Simulation summary

[scalar-relativistic r2SCAN] free pair of neutral chlorine and rhenium atoms, lowest electronic state found, positive if the Re end is positive: dipole moment (1.3 Å apart) = -0.16 D, dipole moment (1.4 Å apart) = 0.27 D, dipole moment (1.5 Å apart) = 0.66 D, dipole moment (1.6 Å apart) = 0.70 D, dipole moment (1.8 Å apart) = 0.95 D, dipole moment (2 Å apart) = 1.48 D
[PBE0-D3(BJ)] gaseous Ag(hfac)(NH3), hfac: hexafluoroacetylacetonato: dipole moment = 9.12 D, HOMO energy = -6.86 eV, calculated HOMO-LUMO gap = 5.16 eV, zero-point energy = 274.8 kJ/mol, standard entropy at 298 K = 558 J/(mol K), harmonic wavenumber of the strongest infrared band = 1185 cm-1
[ωB97X-D3(BJ)] gaseous Ir(EtCp): dipole moment = 0.47 D
[ωB97M-V without VV10//ωB97X-D3(BJ)] gaseous RuBr2(CO), name: dibromo(carbonyl)ruthenium: dipole moment = 0.03 D
[PBE0-D3(BJ)] gaseous La(NiPr2)3: dipole moment = 0.03 D, HOMO energy = -5.06 eV, calculated HOMO-LUMO gap = 4.60 eV, zero-point energy = 1518.5 kJ/mol, standard entropy at 298 K = 812 J/(mol K), harmonic wavenumber of the strongest infrared band = 3120 cm-1
[ωB97M-V without VV10//ωB97X-D3(BJ)] gaseous InH2(SMe), name: dihydrido(methanethiolato)indium: dipole moment = 1.47 D
[rev-vdW-DF2] gaseous W(C5H12N2S)(CO)5 (C5H12N2S has SMILES CN(C)C(=S)N(C)C), from the crystal with space group P21/c, 4 formula units per primitive cell: dipole moment = 10.88 D, lowest harmonic wavenumber = 22 cm-1, mean W-C bond length = 2.030 Å, mean W-S bond length = 2.593 Å
[scalar-relativistic r2SCAN] an isolated pair of neutral Fe and Pb atoms, lowest electronic state found, positive if the Pb end is positive: dipole moment (1.4 Å apart) = 0.70 D, dipole moment (1.5 Å apart) = 0.59 D, dipole moment (1.6 Å apart) = 0.50 D, dipole moment (1.8 Å apart) = -0.42 D, dipole moment (2 Å apart) = -0.81 D, dipole moment (2.2 Å apart) = -0.92 D
[scalar-relativistic r2SCAN] free pair of neutral selenium and bromine atoms, lowest electronic state found, positive if the Br end is positive: dipole moment (2.2 Å apart) = 0.03 D
[scalar-relativistic r2SCAN] free pair of neutral argon and cobalt atoms, lowest electronic state found, positive if the Co end is positive: dipole moment (1.1 Å apart) = 1.75 D, dipole moment (1.2 Å apart) = 1.65 D, dipole moment (1.3 Å apart) = 1.65 D, dipole moment (1.4 Å apart) = 1.21 D, dipole moment (1.5 Å apart) = 0.66 D, dipole moment (1.6 Å apart) = -0.03 D
[ωB97M-V without VV10//ωB97X-D3(BJ)] gaseous Ta(SiH3)Cl4, name: tetrachloro(silyl)tantalum: dipole moment = 0.39 D
[PBE0-D3(BJ)] gaseous SI2: dipole moment = 0.46 D, HOMO energy = -6.75 eV, calculated HOMO-LUMO gap = 3.52 eV, zero-point energy = 4.9 kJ/mol, standard entropy at 298 K = 319 J/(mol K), harmonic wavenumber of the strongest infrared band = 378 cm-1
[ωB97X-D3(BJ)] gaseous Si(OCH3)2(CH2CH2CH3)(OSiH2OSiH2OCH3): dipole moment = 1.02 D
[ωB97M-V without VV10//ωB97X-D3(BJ)] gaseous Rh(acac)(cod), name: (acetylacetonato)(1,5-cyclooctadiene)rhodium: dipole moment = 0.51 D
[scalar-relativistic r2SCAN] free pair of neutral zinc and barium atoms, lowest electronic state found, positive if the Ba end is positive: dipole moment (0.7 Å apart) = 1.27 D, dipole moment (0.8 Å apart) = 2.26 D, dipole moment (0.9 Å apart) = 3.07 D, dipole moment (1 Å apart) = 4.22 D, dipole moment (1.1 Å apart) = 5.20 D, dipole moment (1.2 Å apart) = 5.92 D
[ωB97X-D3(BJ)] gaseous MoO3: dipole moment = 4.82 D
[scalar-relativistic r2SCAN] free pair of neutral potassium and cobalt atoms, lowest electronic state found, positive if the Co end is positive: dipole moment (0.2 Å apart) = 1.36 D, dipole moment (0.25 Å apart) = -4.15 D, dipole moment (0.3 Å apart) = -3.80 D, dipole moment (0.35 Å apart) = -3.83 D, dipole moment (0.4 Å apart) = -3.88 D, dipole moment (0.45 Å apart) = -3.84 D
[ωB97M-V without VV10//ωB97X-D3(BJ)] gaseous ReS, name: rhenium monosulfide (remark: a ground state's spin is unsure): dipole moment = 4.21 D
[ωB97M-V without VV10//ωB97X-D3(BJ)] gaseous PtMe3(OH), name: hydroxotrimethylplatinum: dipole moment = 2.23 D
[ωB97X-D3(BJ)] gaseous Hf(OSiH2OSiH2OCH3)(CH3O)2Cp: dipole moment = 2.10 D
[scalar-relativistic r2SCAN] free pair of neutral neon and barium atoms, lowest electronic state found, positive if the Ba end is positive: dipole moment (0.6 Å apart) = 3.97 D, dipole moment (0.7 Å apart) = 4.79 D, dipole moment (0.8 Å apart) = 4.33 D, dipole moment (0.9 Å apart) = 3.41 D, dipole moment (1 Å apart) = 2.38 D, dipole moment (1.1 Å apart) = 1.46 D
[scalar-relativistic r2SCAN] free pair of neutral sodium and titanium atoms, lowest electronic state found, positive if the Ti end is positive: dipole moment (0.4 Å apart) = 2.20 D, dipole moment (0.45 Å apart) = 0.31 D, dipole moment (0.5 Å apart) = 0.45 D, dipole moment (0.6 Å apart) = 1.11 D, dipole moment (0.7 Å apart) = 2.41 D, dipole moment (0.8 Å apart) = 1.66 D
[PBE0-D3(BJ)] gaseous Zr(iPr)4: dipole moment = 0.26 D, HOMO energy = -6.33 eV, calculated HOMO-LUMO gap = 5.56 eV, zero-point energy = 958.2 kJ/mol, standard entropy at 298 K = 659 J/(mol K), harmonic wavenumber of the strongest infrared band = 2996 cm-1
[scalar-relativistic r2SCAN] an isolated pair of neutral In and Bi atoms, lowest electronic state found, positive if the Bi end is positive: dipole moment (1.5 Å apart) = -0.54 D, dipole moment (1.6 Å apart) = -0.80 D, dipole moment (1.8 Å apart) = -1.28 D, dipole moment (2 Å apart) = -1.70 D, dipole moment (2.2 Å apart) = -0.61 D, dipole moment (2.4 Å apart) = -1.01 D
[ωB97X-D3(BJ)] gaseous In(CH3): dipole moment = 0.13 D
[ωB97X-D3(BJ)] gaseous Rh(SiH2Cl)(C2H4)CpCl: dipole moment = 5.09 D
[ωB97M-V without VV10//ωB97X-D3(BJ)] gaseous In(OiPr), name: isopropoxoindium: dipole moment = 1.50 D
[ωB97M-V without VV10//ωB97X-D3(BJ)] gaseous CrF2, name: chromium difluoride: dipole moment = 2.96 D
[ωB97M-V without VV10//ωB97X-D3(BJ)] gaseous SbPhCl2, name: dichloro(phenyl)antimony: dipole moment = 3.35 D
[ωB97M-V without VV10//ωB97X-D3(BJ)] gaseous W(CO)3(PH3), name: tricarbonyl(phosphine)tungsten: dipole moment = 6.64 D
[ωB97M-V without VV10//ωB97X-D3(BJ)] gaseous MnI(CO)3, name: tricarbonyliodomanganese (remark: a ground state's spin is unsure): dipole moment = 1.55 D
[PBE0-D3(BJ)] gaseous ScCl3(py), py: pyridine: dipole moment = 8.59 D, HOMO energy = -8.37 eV, calculated HOMO-LUMO gap = 5.71 eV, zero-point energy = 249.3 kJ/mol, standard entropy at 298 K = 470 J/(mol K), harmonic wavenumber of the strongest infrared band = 450 cm-1